First-principles data

Ti2IrCo2Al (Amm2) by DFT-PBE -> DOS near EF (about ±0.2 eV) 0.742 states/eV per atom
MoHfN2 (No. 143), neutral vacancy on the Mo sublattice (3-fold site), 36-atom cell by DFT (r2SCAN) -> DOS near EF (about ±0.4 eV) 0.268 states/eV per atom
AuCoTi2Ge2 (No. 31), Zn substitutional on Au, 1 in 4 by DFT-PBE -> calculated energy gap between occupied and unoccupied states 0.000 eV
ZnBa3P2S(110) surface (No. 123), 13.2 Å film by HSE06@PBE -> valence band maximum below the vacuum level 3.81 eV
PbFCl-type samarium oxide chloride by hybrid DFT (HSE06) -> largest single-site spin moment (m_max) 4.887 μ_B
HfSSe (No. 11), 2D slab, 1 layer by r2SCAN+D3(BJ) -> electron affinity (EA) 4.96 eV
Ta5ZrC6 (No. 164), N substitutional on C (site 1 of 3), 1 in 24 by DFT (r2SCAN) -> substitutional energy -0.74 eV
Al5Co2 (No. 194) by MACE-MPA-0 (machine-learned potential) -> ΔEf -0.45 eV per atom [experimental value: formation enthalpy -294 kJ/mol (ε)]
Mg6P3BrCl2 (No. 155) by DFT-PBEsol -> mh* (harmonic average over directions) 0.611 m₀, shear modulus (VRH average) 16.94 GPa, Hill-averaged Young's modulus 45.58 GPa, maximum zone-centre vibrational frequency of the computational cell 316.5 cm-1, ΔH_mix relative to Mg2PCl (P-6m2) and Mg2PBr (P-6m2) 0.006 meV per atom, Poisson's ratio νH in the Hill approximation 0.346
ordered Ga0.5Al0.5Sb(100) surface (No. 115), 10.9 Å film by PBE+D3 -> electron affinity (EA) 4.15 eV
SnS2, neutral S-on-Sn antisite in a sheet, 36-atom cell, Sn-rich by PBEsol+D3(BJ) (remark: doubtful: it includes the strain energy of another functional's geometry) -> formation enthalpy 3.36 eV
Ga4In3AlSb8 (No. 8) by DFT-PBEsol -> average nearest-neighbor distance around In (CN = 4) 2.787 Å, average nearest-neighbor distance around Al (CN = 4) 2.690 Å